Computed values

Tb2BaO4 [Pnma] / r²SCAN shifted to the HSE06 gap / zero-frequency electronic refractive index 1.96 / ε∞ 3.84 / refractive index n (λ = 589 nm) 1.99 / zero-frequency electronic birefringence Δn(0) 0.027 / optical anisotropy Δn (589 nm) 0.029 / Abbe number (νd) 42
Ni3Ca2Si2 [Pmma] / DFT-r2SCAN / hyperbolic window width 0.00 eV / avg. Im ε_inter for λ from 800 to 2500 nm 33
MgMn6O12 [Cc] / r²SCAN+U / C11 175 GPa / C12 74.3 GPa / C13 78.2 GPa / C22 409 GPa / C23 88.5 GPa / C33 226 GPa
Pt2PdSe6 [P-31m] / r²SCAN+rVV10 / C11 175 GPa / C12 61.1 GPa / C13 36.8 GPa / C33 41.3 GPa / C44 30.2 GPa / C15 19.5 GPa
C-type AlP3O9 [Cc] / DFT-HSE06 / calculated minimum direct energy gap 8.01 eV / calculated E_gap with SO coupling 7.99 eV
EuScSb [I4/mmm] / r²SCAN+U / magnon bandwidth 23 meV
Cs2Li2UTe4 [C2/m] / r²SCAN+rVV10 / electron effective mass for density of states calculations 6.8 m₀ / electron effective density of states (Nc) at 300 K 4.4e+20 cm^-3 / gap to the next-higher conduction band in the same spin channel 0.22 eV / hole effective mass mh* 1.1 m₀ / mh* (DOS) 2.7 m₀ / valence-band effective DOS at 300 K 1.1e+20 cm^-3
Zn2LiKCl6 [C2/c] / DFT-HSE06 / calculated band gap 5.7 eV
In2CoY [Cmcm] / DFT-r2SCAN / d ln μ/d ln V of the magnetic moment μ 1.37 / bulk modulus under hydrostatic loading 74.9 GPa
CsH3P2O6 [P-1] / DFT-r2SCAN / 2p orbital population per O atom (occupied states) 5.0 / VBM-referenced center of mass of the occupied O 2p partial DOS -3.09 eV
Sc4C [P-3m1] / DFT-r2SCAN / bare Drude plasma energy 2.23 eV / lowest of the three principal unscreened plasma energies 0.54 eV / lowest bulk plasmon energy 5.45 eV / solar absorptance at zero transmittance 55 % / light transmittance τv of a 10 nm layer 29 % / hyperbolic window width 0.05 eV
ZnRhNiMn [F-43m] / DFT-r2SCAN / average Bader charge of Mn 0.75 e / average Bader charge of Ni -0.23 e / average Bader charge of Rh -0.82 e / average Bader charge of Zn 0.30 e
IrMo2Nb3 [Cmmm] / DFT-r2SCAN / atomic volume 16 Å3/atom
CrGeMoO6 [P42nm] / r²SCAN+U / electron effective mass for density of states calculations 3.4 m₀ / electron effective density of states (Nc) at 300 K 1.6e+20 cm^-3 / gap to the next-higher conduction band in the same spin channel 0.49 eV / hole effective mass mh* 2.8 m₀ / mh* (DOS) 4.2 m₀ / valence-band effective DOS at 300 K 2.1e+20 cm^-3
TlCs [Fddd] / DFT-r2SCAN / energy above the ground-state hull 0.0 meV/atom / cohesive energy (E_coh) 1.59 eV atom⁻¹ / calculated density 5.75 g/cc / SOC-corrected formation energy -0.245 eV atom⁻¹
VAuGa [P4/nmm] / DFT-r2SCAN / d ln μ/d ln V of the magnetic moment μ 4.51 / bulk modulus under hydrostatic loading 116 GPa